Relaxed structures from a DFT study of Mn on Ga's site at the perfect screw dislocation in GaAs (F-43m)

They can include metastable forms and reference structures, such as a clean host or a free molecule. Learned potentials proposed many of the starting structures, and made any amorphous part.

The defect in the dipole's cell (As288Ga287Mn, net moment 4 μB), relaxed in r2SCAN:
576
Lattice="21.2493 -19.6576 2.0034 20.655 19.6576 -2.0062 0 0 16.0337" pbc="T T T"
Ga 30.106 10.233 -0.974
As 27.776 9.465 -0.757
Ga 13.839 6.89 -0.672
As 13.842 9.344 -0.737
As 25.468 6.178 -0.568
Ga 16.155 10.179 -0.592
Ga 23.124 10.259 -0.569
As 16.153 12.634 -0.553
Ga 25.429 13.558 -0.593
As 18.511 6.124 -0.504
Ga 20.822 6.964 -0.49
As 20.81 9.419 -0.528
As 23.114 12.716 -0.505
Ga 18.462 13.475 -0.469
Ga 18.541 3.671 -0.364
As 18.439 15.929 -0.321
Ga 20.739 16.783 -0.293
Ga 40.732 0.402 0.027
As 20.663 19.233 -0.029
Ga 5.789 0.484 0.113
Ga 29.975 0.578 0.271
Ga 14.121 -2.954 0.381
As 5.688 2.923 0.386
Ga 35.982 3.611 0.43
Mn 28.061 -2.753 0.639
As 33.675 2.741 0.599
Ga 8.003 3.697 0.622
As 11.852 -3.882 0.692
As 8.009 6.163 0.737
Ga 11.81 -6.297 0.772
As 30.397 -6.94 0.864
Ga 31.288 6.954 0.902
As 10.334 9.401 0.994
As 31.291 9.412 0.981
As 9.459 -6.969 1.119
Ga 10.329 6.941 1.069
Ga 32.706 -6.138 1.213
As 28.942 6.25 1.211
Ga 12.664 10.175 1.219
As 32.698 -3.655 1.315
As 12.726 2.785 1.332
Ga 28.958 3.826 1.284
Ga 26.615 10.278 1.29
As 15.017 6.092 1.378
Ga 24.303 6.994 1.443
As 17.323 9.379 1.43
As 24.296 9.451 1.419
As 26.615 12.74 1.363
Ga 14.979 13.451 1.438
Ga 7.04 -2.767 1.528
Ga 15.031 3.634 1.521
As 21.991 6.154 1.522
Ga 17.332 6.923 1.477
Ga 19.636 10.217 1.477
As 19.624 12.672 1.53
Ga 21.934 13.513 1.524
As 4.739 -3.64 1.586
Ga 35.031 -2.922 1.592
As 26.677 2.876 1.552
As 10.711 -0.567 1.66
As 19.712 2.85 1.677
Ga 22.015 3.697 1.657
As 21.898 15.966 1.683
Ga 26.624 0.383 1.841
As 34.889 -0.478 1.907
Ga 12.945 0.37 1.917
As 17.504 -0.452 2.021
As 24.344 -0.415 1.955
Ga 2.284 0.439 2.005
Ga 19.798 0.402 1.962
Ga 37.216 0.377 2.008
As 6.957 -0.332 2.097
As 20.008 -16.806 2.293
Ga 22.311 -15.952 2.309
As 22.196 -3.698 2.279
Ga 17.57 -2.903 2.272
Ga 24.508 -2.864 2.283
As 22.284 -13.498 2.445
As 19.916 -6.99 2.442
Ga 22.226 -6.149 2.444
As 15.268 -3.75 2.403
As 37.17 2.817 2.387
Ga 4.534 3.731 2.408
Ga 17.625 -12.743 2.492
Ga 24.595 -12.66 2.52
As 17.617 -10.285 2.543
As 24.593 -10.203 2.549
Ga 19.931 -9.446 2.492
Ga 15.278 -6.204 2.538
As 15.31 -13.582 2.589
As 26.916 -6.898 2.604
Ga 10.61 -2.914 2.612
Ga 26.904 -9.351 2.683
As 29.352 -3.684 2.667
As 9.175 3.014 2.724
Ga 32.477 3.634 2.74
Ga 12.965 -9.476 2.759
As 12.968 -7.027 2.773
Ga 29.262 -6.122 2.846
As 32.477 6.1 2.833
Ga 30.029 0.589 2.883
Ga 30.111 10.247 3.037
Ga 9.075 0.609 3.068
As 11.522 6.109 3.143
As 33.918 -7.031 3.21
Ga 8.287 -6.1 3.188
As 30.131 2.997 3.242
Ga 11.524 3.642 3.233
Ga 13.84 6.918 3.341
Ga 27.782 7.005 3.27
As 13.831 9.379 3.276
As 27.782 9.462 3.266
As 8.313 -3.629 3.362
Ga 31.587 -2.953 3.419
As 25.472 6.17 3.433
Ga 16.151 10.19 3.417
Ga 23.12 10.25 3.439
Ga 25.425 13.548 3.408
Ga 25.496 3.708 3.546
As 18.503 6.113 3.504
Ga 20.815 6.955 3.516
As 20.806 9.412 3.479
As 16.142 12.647 3.456
As 23.111 12.706 3.501
Ga 18.454 13.484 3.542
As 36.222 -3.752 3.577
Ga 3.543 -2.834 3.65
As 16.217 2.811 3.584
Ga 18.529 3.656 3.645
Ga 38.522 -2.904 3.701
As 23.189 2.879 3.675
As 18.425 15.94 3.692
Ga 20.726 16.791 3.721
As 27.914 -0.367 3.848
As 38.456 -0.452 3.949
Ga 23.247 0.427 3.948
As 3.386 -0.394 3.992
As 20.965 -0.426 3.987
Ga 16.264 0.372 3.964
Ga 40.748 0.403 4.002
As 20.636 19.24 3.996
As 13.935 -0.48 4.068
Ga 5.653 0.44 4.077
Ga 33.894 0.364 4.059
As 23.481 -16.771 4.288
Ga 18.826 -15.998 4.329
As 18.739 -3.727 4.289
Ga 21.04 -2.875 4.256
As 31.666 -0.582 4.312
Ga 18.759 -6.181 4.44
As 25.701 -3.644 4.372
Ga 14.076 -2.925 4.388
As 5.709 2.908 4.396
As 18.801 -13.542 4.474
As 25.761 -13.474 4.53
Ga 21.113 -12.697 4.458
As 21.104 -10.241 4.499
Ga 23.419 -9.399 4.535
As 16.45 -7.021 4.528
As 23.411 -6.942 4.473
Ga 28.019 -2.803 4.453
Ga 35.984 3.633 4.456
Ga 14.145 -12.763 4.64
Ga 16.456 -9.476 4.564
Ga 25.729 -6.101 4.563
As 33.681 2.782 4.641
Ga 28.073 -12.653 4.703
As 14.144 -10.311 4.712
As 28.075 -10.202 4.71
As 11.743 -3.662 4.678
Ga 7.997 3.834 4.683
Ga 11.758 -6.147 4.773
As 7.987 6.255 4.762
As 30.424 -6.999 4.895
Ga 31.283 6.938 4.902
Ga 30.406 -9.444 4.96
As 10.342 9.402 5.016
As 31.287 9.399 4.983
As 9.449 -6.947 5.135
Ga 10.335 6.948 5.083
Ga 32.771 -6.31 5.221
As 28.963 6.158 5.231
As 32.833 -3.896 5.321
Ga 28.961 3.69 5.34
Ga 12.668 10.177 5.267
Ga 26.603 10.286 5.295
As 12.719 2.738 5.372
As 15.011 6.075 5.384
Ga 24.3 6.981 5.447
As 17.321 9.375 5.434
As 24.293 9.441 5.424
As 26.599 12.739 5.374
Ga 7.058 -2.81 5.502
Ga 15.028 3.609 5.537
As 21.987 6.151 5.526
Ga 17.327 6.916 5.485
Ga 19.636 10.216 5.483
As 19.627 12.674 5.534
Ga 14.983 13.444 5.464
Ga 21.939 13.518 5.529
As 4.744 -3.656 5.586
Ga 35.09 -2.957 5.608
As 26.647 2.911 5.571
Ga 9.039 0.556 5.675
As 19.711 2.848 5.679
Ga 22.016 3.697 5.659
As 21.909 15.974 5.685
Ga 26.746 0.468 5.83
As 35.142 -0.506 5.936
Ga 19.782 0.399 5.937
As 17.499 -0.461 5.966
As 6.831 -0.389 6.027
As 24.44 -0.386 5.972
Ga 37.382 0.378 6.02
Ga 12.85 0.331 6.132
Ga 2.277 0.44 6.051
As 20.008 -16.807 6.296
Ga 22.31 -15.959 6.311
As 22.214 -3.683 6.296
Ga 17.561 -2.909 6.265
Ga 24.521 -2.828 6.325
As 15.261 -3.76 6.382
As 37.197 2.813 6.388
Ga 4.531 3.731 6.39
As 22.286 -13.504 6.452
Ga 17.63 -12.733 6.503
Ga 24.597 -12.662 6.528
Ga 19.936 -9.437 6.504
As 19.927 -6.981 6.454
Ga 15.275 -6.214 6.533
Ga 22.24 -6.139 6.455
As 15.316 -13.567 6.611
As 17.623 -10.276 6.556
As 24.588 -10.208 6.556
As 26.9 -6.929 6.611
As 29.229 -3.661 6.616
Ga 12.96 -9.482 6.732
Ga 26.907 -9.386 6.685
As 12.957 -7.027 6.719
As 9.17 2.87 6.657
Ga 29.221 -6.118 6.805
Ga 10.607 -3.015 6.825
Ga 32.435 3.642 6.78
As 32.46 6.106 6.848
As 31.65 -0.592 6.904
Ga 30.106 10.233 7.042
As 10.695 -0.589 7.083
Ga 8.266 -6.108 7.208
Ga 31.565 -3.016 7.182
Ga 11.479 3.64 7.213
As 11.507 6.103 7.153
Ga 27.774 7.017 7.242
As 33.917 -7.03 7.29
As 30.125 2.87 7.327
Ga 13.839 6.887 7.349
As 13.842 9.341 7.287
As 27.775 9.464 7.257
As 8.27 -3.651 7.402
As 25.468 6.176 7.443
Ga 16.155 10.177 7.429
Ga 23.125 10.257 7.444
Ga 25.429 13.557 7.423
As 18.511 6.122 7.511
Ga 20.823 6.961 7.525
As 20.811 9.417 7.486
As 16.151 12.632 7.47
As 23.114 12.715 7.509
As 36.223 -3.761 7.622
As 16.242 2.817 7.599
Ga 25.484 3.721 7.582
Ga 18.46 13.475 7.552
Ga 38.518 -2.907 7.729
Ga 3.558 -2.825 7.652
As 23.177 2.885 7.683
Ga 18.542 3.669 7.652
As 18.437 15.929 7.703
Ga 20.738 16.784 7.728
As 27.787 -0.392 7.943
Ga 33.804 0.328 7.857
Ga 23.228 0.434 7.927
As 38.452 -0.46 8.021
As 3.486 -0.381 8.005
As 20.932 -0.42 7.981
Ga 16.428 0.38 7.966
Ga 40.733 0.403 8.044
As 20.663 19.233 7.989
As 14.186 -0.503 8.055
Ga 5.789 0.484 8.13
As 23.474 -16.767 8.301
Ga 18.839 -15.988 8.338
As 18.722 -3.72 8.293
Ga 21.025 -2.869 8.258
Ga 29.993 0.554 8.31
Ga 18.751 -6.176 8.446
As 25.697 -3.656 8.398
Ga 14.12 -2.954 8.396
As 5.689 2.925 8.403
Ga 35.981 3.609 8.447
As 18.809 -13.536 8.481
As 25.764 -13.471 8.542
Ga 21.119 -12.695 8.464
As 21.108 -10.24 8.506
Ga 23.42 -9.401 8.545
As 16.439 -7.014 8.537
As 23.41 -6.946 8.485
Ga 28.009 -2.808 8.501
Ga 16.446 -9.471 8.573
Ga 25.725 -6.109 8.574
As 33.673 2.735 8.617
Ga 8.004 3.699 8.64
Ga 14.131 -12.747 8.652
Ga 28.071 -12.63 8.747
As 14.124 -10.283 8.72
As 28.075 -10.18 8.738
As 11.851 -3.882 8.708
Ga 11.809 -6.297 8.788
As 8.008 6.166 8.756
As 30.402 -6.945 8.881
Ga 31.287 6.956 8.918
Ga 30.407 -9.41 8.964
As 10.328 9.414 9.022
As 31.291 9.414 8.997
As 9.458 -6.969 9.135
Ga 10.325 6.948 9.093
Ga 32.71 -6.146 9.232
As 28.941 6.255 9.227
Ga 12.662 10.178 9.242
As 32.696 -3.661 9.329
Ga 28.951 3.833 9.299
Ga 26.616 10.28 9.305
As 12.728 2.785 9.351
As 15.019 6.09 9.397
As 17.326 9.377 9.448
As 24.296 9.454 9.432
As 26.615 12.741 9.379
Ga 7.039 -2.767 9.544
Ga 15.033 3.632 9.539
As 21.992 6.154 9.536
Ga 17.334 6.92 9.494
Ga 24.302 6.999 9.454
Ga 19.638 10.215 9.494
As 19.626 12.67 9.547
Ga 14.975 13.451 9.46
Ga 21.935 13.512 9.54
As 4.739 -3.64 9.602
Ga 35.029 -2.924 9.611
As 26.662 2.909 9.578
As 10.712 -0.567 9.676
As 19.711 2.85 9.692
Ga 22.013 3.698 9.673
As 21.9 15.965 9.701
As 34.891 -0.479 9.922
Ga 12.946 0.369 9.935
Ga 26.601 0.441 9.888
As 17.502 -0.453 10.036
As 24.335 -0.396 9.985
Ga 2.285 0.44 10.023
Ga 19.795 0.403 9.979
Ga 37.217 0.376 10.023
As 6.957 -0.332 10.113
As 20.009 -16.805 10.309
Ga 22.311 -15.951 10.325
As 22.192 -3.691 10.298
Ga 17.567 -2.904 10.286
Ga 24.493 -2.835 10.334
As 15.267 -3.751 10.417
As 37.17 2.816 10.402
Ga 4.535 3.733 10.425
As 22.285 -13.497 10.462
Ga 17.625 -12.743 10.508
Ga 24.596 -12.659 10.536
Ga 19.932 -9.444 10.509
As 19.92 -6.988 10.458
Ga 22.231 -6.144 10.462
As 15.309 -13.584 10.606
As 17.618 -10.285 10.559
As 24.592 -10.201 10.567
As 26.908 -6.9 10.628
Ga 15.278 -6.205 10.554
As 29.262 -3.618 10.647
Ga 10.611 -2.913 10.628
Ga 26.904 -9.356 10.701
As 9.176 3.015 10.741
Ga 12.965 -9.475 10.775
As 12.968 -7.026 10.789
Ga 29.235 -6.087 10.823
Ga 32.477 3.639 10.753
As 32.477 6.104 10.849
Ga 30.022 0.606 10.914
Ga 9.076 0.609 11.085
Ga 30.112 10.251 11.053
As 33.91 -7.027 11.237
Ga 8.288 -6.099 11.204
As 11.523 6.111 11.16
As 30.129 3.012 11.257
Ga 11.525 3.642 11.25
Ga 27.781 7.014 11.284
As 13.831 9.38 11.294
As 27.783 9.468 11.283
As 8.314 -3.629 11.378
Ga 31.559 -2.907 11.391
Ga 13.842 6.918 11.358
Ga 16.152 10.19 11.434
Ga 25.426 13.548 11.424
As 18.505 6.111 11.521
As 25.466 6.195 11.452
Ga 20.817 6.955 11.532
As 20.809 9.411 11.495
Ga 23.123 10.25 11.456
As 16.143 12.646 11.473
As 23.114 12.706 11.517
As 36.209 -3.753 11.601
As 16.219 2.81 11.602
Ga 25.483 3.744 11.559
Ga 18.455 13.483 11.559
Ga 38.514 -2.904 11.723
Ga 3.544 -2.833 11.667
As 23.184 2.889 11.694
Ga 18.531 3.656 11.663
As 18.425 15.939 11.709
Ga 20.727 16.79 11.737
As 27.897 -0.322 11.87
As 38.454 -0.452 11.966
As 3.387 -0.394 12.009
As 20.957 -0.423 12.006
Ga 16.265 0.371 11.981
Ga 23.235 0.438 11.975
Ga 40.748 0.403 12.02
As 20.636 19.239 12.013
As 13.936 -0.482 12.085
Ga 5.654 0.441 12.094
Ga 33.899 0.372 12.072
As 23.482 -16.769 12.305
Ga 18.827 -15.997 12.345
As 18.731 -3.726 12.304
Ga 21.029 -2.872 12.272
As 31.664 -0.561 12.329
As 25.679 -3.632 12.404
Ga 14.077 -2.926 12.404
As 5.71 2.909 12.413
As 18.801 -13.541 12.491
As 25.762 -13.471 12.548
Ga 21.113 -12.696 12.475
As 21.104 -10.239 12.516
As 16.45 -7.021 12.544
As 23.409 -6.939 12.493
Ga 18.759 -6.18 12.455
Ga 27.974 -2.749 12.476
Ga 35.986 3.636 12.47
Ga 16.456 -9.475 12.58
Ga 23.418 -9.396 12.554
Ga 25.723 -6.09 12.586
Ga 14.145 -12.761 12.656
Ga 28.074 -12.649 12.722
As 14.145 -10.309 12.728
As 28.072 -10.195 12.731
As 11.743 -3.661 12.695
As 33.683 2.789 12.654
Ga 7.998 3.835 12.7
Ga 11.758 -6.146 12.789
As 7.987 6.257 12.778
As 30.392 -6.935 12.907
Ga 31.285 6.943 12.918
Ga 30.39 -9.403 12.977
As 10.337 9.418 13.022
As 31.288 9.404 12.999
Ga 10.332 6.958 13.093
As 9.45 -6.944 13.152
Ga 32.752 -6.289 13.239
As 28.963 6.17 13.246
As 32.78 -3.873 13.323
Ga 12.664 10.186 13.279
Ga 26.604 10.288 13.313
As 12.721 2.736 13.387
Ga 28.96 3.705 13.355
As 15.013 6.074 13.399
As 24.293 9.447 13.446
As 26.6 12.74 13.392
Ga 7.06 -2.81 13.518
As 21.986 6.156 13.546
Ga 17.329 6.916 13.501
Ga 24.298 6.989 13.47
As 17.323 9.375 13.45
Ga 19.638 10.215 13.499
As 19.629 12.673 13.55
Ga 14.979 13.448 13.477
Ga 21.941 13.517 13.545
As 4.746 -3.656 13.602
Ga 35.06 -2.951 13.625
As 26.637 2.95 13.577
Ga 15.029 3.609 13.554
Ga 9.04 0.556 13.691
As 19.711 2.85 13.699
Ga 22.014 3.703 13.678
As 21.911 15.974 13.7
Ga 26.729 0.522 13.844
As 17.497 -0.46 13.985
As 35.138 -0.501 13.952
As 6.832 -0.389 14.043
As 24.437 -0.383 13.984
Ga 19.78 0.4 13.957
Ga 37.381 0.378 14.037
Ga 12.851 0.329 14.149
Ga 2.277 0.439 14.068
As 20.008 -16.808 14.313
Ga 22.31 -15.959 14.328
As 22.197 -3.68 14.308
Ga 17.559 -2.908 14.282
As 15.26 -3.76 14.399
Ga 24.502 -2.833 14.368
As 37.196 2.812 14.404
Ga 4.531 3.731 14.407
As 22.286 -13.504 14.468
Ga 17.63 -12.732 14.52
Ga 24.597 -12.661 14.546
Ga 19.935 -9.437 14.521
As 19.924 -6.981 14.471
Ga 15.276 -6.213 14.549
Ga 22.235 -6.135 14.475
As 15.317 -13.565 14.627
As 17.622 -10.276 14.573
As 24.586 -10.207 14.574
As 26.886 -6.92 14.637
As 29.179 -3.584 14.641
Ga 12.961 -9.48 14.748
Ga 26.903 -9.379 14.707
As 12.958 -7.026 14.736
As 9.17 2.87 14.673
Ga 29.188 -6.065 14.848
Ga 10.609 -3.014 14.842
Ga 32.444 3.652 14.792
As 31.652 -0.572 14.922
As 32.464 6.114 14.863
As 10.696 -0.589 15.1
Ga 8.267 -6.107 15.225
Ga 31.538 -2.99 15.218
Ga 11.479 3.64 15.224
As 11.507 6.103 15.161
As 33.91 -7.019 15.301
As 30.136 2.89 15.334
Ga 27.774 7.018 15.262
As 8.271 -3.65 15.419
As 36.213 -3.757 15.631
As 16.242 2.817 15.617
Ga 25.485 3.72 15.605
Ga 38.513 -2.906 15.742
Ga 3.56 -2.826 15.668
As 23.177 2.886 15.701
As 27.801 -0.388 15.867
Ga 33.807 0.337 15.876
Ga 23.231 0.434 15.939
As 38.45 -0.459 16.038
As 3.486 -0.382 16.022
As 20.934 -0.42 16
Ga 16.428 0.381 15.985
As 14.187 -0.503 16.073
As 23.474 -16.767 16.318
As 18.72 -3.72 16.312
Ga 21.023 -2.87 16.276
Ga 18.838 -15.989 16.354
As 25.735 -3.647 16.376
As 18.807 -13.538 16.498
Ga 21.117 -12.698 16.481
As 21.104 -10.245 16.523
As 23.4 -6.955 16.503
Ga 18.75 -6.175 16.464
As 25.764 -13.471 16.559
Ga 16.447 -9.469 16.59
Ga 23.415 -9.405 16.564
As 16.438 -7.013 16.554
Ga 25.7 -6.085 16.594
Ga 14.134 -12.742 16.669
As 14.125 -10.28 16.737
Ga 28.07 -12.628 16.765
As 28.075 -10.179 16.754
Ga 30.406 -9.405 16.975
